Simulation summary

1. SrPtTe (I41md): WC near-Fermi-level density of states (DOS, window half-width ≈ 0.2 eV) 0.254 states/eV per atom
2. PtCu3 (#221): HSE12s near-Fermi-level density of states (DOS, window half-width ≈ 0.2 eV) 0.227 states/eV per atom, average band velocity magnitude at EF 10.54 10⁵ m/s
3. Ag3Cu (#221), cell parameters taken from PdAg3: HSE06 near-Fermi-level density of states (DOS, window half-width ≈ 0.2 eV) 0.234 states/eV per atom
4. LuAuGe (P63mc), -2% uniaxial strain along [1-100]: N12 near-Fermi-level density of states (DOS, window half-width ≈ 0.2 eV) 0.185 states/eV per atom
5. In3Al2P2Bi3 (#160), cell parameters taken from In3Al2P2Sb3: PBEsol near-Fermi-level density of states (DOS, window half-width ≈ 0.2 eV) 0.139 states/eV per atom
6. W3Ta (#129): PBEsol near-Fermi-level density of states (DOS, window half-width ≈ 0.2 eV) 0.325 states/eV per atom, arithmetic mean of the Voigt and Reuss shear moduli 136.2 GPa, Young's modulus (Voigt–Reuss–Hill average) 353.8 GPa, C11 501.0 GPa, C12 185.5 GPa, C13 196.2 GPa
7. AlV2C (#166): WC near-Fermi-level density of states (DOS, window half-width ≈ 0.2 eV) 0.844 states/eV per atom, average band velocity magnitude at EF 2.432 10⁵ m/s
8. rock-salt TiC, uniaxial [001] strain of +0.75%: r2SCAN near-Fermi-level density of states (DOS, window half-width ≈ 0.2 eV) 0.128 states/eV per atom, direction-averaged Drude plasma frequency 3.816 eV, Drude ħω_p (ab-plane component) 3.809 eV, ħω_p,c 3.828 eV, mean ρ0 × λ over crystal directions 23.35 10⁻¹⁶ Ω m², product of resistivity and electron mean free path in the ab plane 23.39 10⁻¹⁶ Ω m²
9. white tin (Sn), -0.8% (100) biaxial strain: HSE06 near-Fermi-level density of states (DOS, window half-width ≈ 0.2 eV) 0.410 states/eV per atom, average band velocity magnitude at EF 14.44 10⁵ m/s, elastic strain energy 1.271 meV/atom, mean biaxial stress (tension positive) -0.848 GPa
10. ordered Fe3Sn0.5Ge0.5 (#123), cell parameters taken from Fe6AlGe: LDA near-Fermi-level density of states (DOS, window half-width ≈ 0.2 eV) 1.373 states/eV per atom, spin polarization near EF -39.81 %, maximum atom-resolved spin moment 1.806 μB
11. L12 NbCo3 (Pm-3m): r2SCAN near-Fermi-level density of states (DOS, window half-width ≈ 0.2 eV) 0.747 states/eV per atom, average band velocity magnitude at EF 2.993 10⁵ m/s, direction-averaged Drude plasma frequency 4.673 eV, mean ρ0 × λ over crystal directions 9.925 10⁻¹⁶ Ω m²
12. VTaGe (#129): HSE06 near-Fermi-level density of states (DOS, window half-width ≈ 0.2 eV) 0.439 states/eV per atom